First-principles data

According to DFT (PBEsol), Ti2MoGa (P4/mmm) has a volume per atom of 15 Å³/atom.